First-principles data

* methylated silica glass (SiCOH) with three Si atoms per methyl group (simulation cell Si30C10O55H30), one H2 molecule, energetically preferred site in one glass model, centered 2.82 Å from the nearest atom of the unperturbed network, closest approach H–H at 2.76 Å: rev-vdW-DF2 on r2SCAN+rVV10 geometries (remark: not checked against measurements; the glass is a bond-switching model) energy of solution from the gas phase (negative if energetically favourable) -0.13 eV
* C96H54 model of a-C:H at 36 at% H, one NO molecule, most stable site in a single supercell, center 2.84 Å from the nearest unperturbed host atom, shortest guest–host distance d(N–H) = 2.58 Å: rev-vdW-DF2 on r2SCAN+rVV10 geometries (remark: not checked against measurements; the glass is a bond-switching model; the search can miss sites where the gas takes an electron or reacts) energy of solution from the gas phase (negative if energetically favourable) -0.42 eV
* amorphous SiOₓ with x = 1.75 (modelled as Si40O70), one H2O molecule, at one cell's lowest site, centred 2.84 Å from the nearest atom of the undisturbed glass, closest contact H to O 2.13 Å: PBE0-D3(BJ) on r2SCAN+rVV10 geometries (remark: not checked against measurements; the glass is a bond-switching model) energy of solution from the gas phase (negative if energetically favourable) -0.42 eV
* Ni2Al3 [P-3m1], O trapped at a vacancy of Al, the lowest of the inequivalent Al sites, O next to 3 Al, one Ni atom moved from its own site to a site of Al, including the vacancy's formation, O taken from H2O with release of H2, removed Al referred to the pure element: PBEsol on rescaled r2SCAN geometries (remark: not checked against measurements) dissolution energy neglecting zero-point vibrations 2.43 eV, energy of solution corrected for zero-point vibrations using r2SCAN frequencies 2.21 eV
* Si32P4O74 supercell representing PSG with Si/P = 8, one Cl2 molecule, most stable site in a single supercell, center 2.67 Å from the nearest unperturbed host atom, shortest guest–host distance d(Cl–O) = 2.84 Å: r2SCAN on r2SCAN+rVV10 geometries (remark: not checked against measurements; the glass is a bond-switching model) energy of solution from the gas phase (negative if energetically favourable) 0.40 eV
* an extra Cd atom in organosilicate glass (SiCOH) with CH2 as a quarter of its bridges, charge +1, Fermi level at mid-gap, mean over cells' lowest sites: DD-PBE0 on r2SCAN geometries (remark: not checked against measurements; the glass is a bond-switching model) solution energy (atomic Cd reference) 1.06 eV
* tantalum silicide TaSi2 [P6222], interstitial Co: PBEsol on r2SCAN geometries (remark: not checked against measurements) impurity formation energy of Co with μ_Co = E_bulk(Co) 1.05 eV
* TiAl3 [I4/mmm], W on Al's site, the lowest of the inequivalent sites, rich limits set by the pure elements or spontaneous vacancies, ignoring other compounds: RPBE on r2SCAN geometries (remark: not checked against measurements) defect formation energy of dissolved W, Ti-rich chemical potentials, bulk W reference 0.70 eV, defect formation energy of dissolved W, Al-rich chemical potentials, bulk W reference 1.22 eV
* interstitial Au in amorphous As2Se3, total charge +1, EF halfway between the band edges, sample mean over cells with the metal at each cell's lowest-energy site: HSE06 on r2SCAN geometries (remark: not checked against measurements; a learned potential made the glass; the guest binds to a flaw of the glass in some cells) solution energy (atomic Au reference) -2.73 eV
* tantalum nitride TaN [P-6m2], Si on the N site: optB86b-vdW on r2SCAN geometries (remark: not checked against measurements; may not be converged with the cell's size) E_sol(Si) vs. bulk Si and N2 6.07 eV
* amorphous hydrogenated silicon carbonitride (a-SiCN:H) containing 39 at.% hydrogen (Si36N22C28H54 model), one NH3 molecule, most stable site in a single supercell, center 2.35 Å from the nearest unperturbed host atom, shortest guest–host distance d(N–H) = 2.24 Å: r2SCAN on r2SCAN+rVV10 geometries (remark: not checked against measurements; the glass is a bond-switching model) energy of solution from the gas phase (negative if energetically favourable) -0.26 eV
* Si40O40N18C10H14 model of amorphous SiOCN with 11 at.% hydrogen, one Kr atom, most stable site in a single supercell, center 2.8 Å from the nearest unperturbed host atom, shortest guest–host distance d(Kr–H) = 2.80 Å: rev-vdW-DF2 on r2SCAN+rVV10 geometries (remark: not checked against measurements; the glass is a bond-switching model) energy of solution from the gas phase (negative if energetically favourable) -0.32 eV
* Ti2N [P42/mnm], interstitial F, most stable site, F next to 6 Ti and 2 N, F taken from HF with release of H2: r2SCAN+rVV10 on rescaled r2SCAN geometries (remark: not checked against measurements) dissolution energy neglecting zero-point vibrations -0.16 eV, energy of solution corrected for zero-point vibrations using r2SCAN frequencies -0.22 eV
* CuAl2 intermetallic [I4/mcm], F at a vacancy trap on the Cu sublattice, relative to the defect-free crystal, F adjacent to 2 Al, HF as F source and H2 as by-product, pure Cu as reservoir for the removed Cu: r2SCAN+rVV10 on rescaled r2SCAN geometries (remark: not checked against measurements; a site further from the vacancy may bind it more) dissolution energy neglecting zero-point vibrations 0.84 eV, energy of solution corrected for zero-point vibrations using r2SCAN frequencies 0.79 eV
* organosilicate glass (SiCOH) in porous form (methyl:Si = 2:3, cell formula Si27C18O45H54), one H2O molecule, most stable site in a single supercell, center 2.37 Å from the nearest unperturbed host atom, shortest guest–host distance d(H–O) = 2.02 Å: r2SCAN+rVV10 (remark: not checked against measurements; the glass is a bond-switching model) energy of solution from the gas phase (negative if energetically favourable) -0.48 eV, zero-point energy correction to the solution energy 0.08 eV
* niobium carbide NbC [Fm-3m], Al on the C site: optB86b-vdW on r2SCAN geometries (remark: not checked against measurements) Al impurity formation energy, referenced to bulk Al and diamond 4.52 eV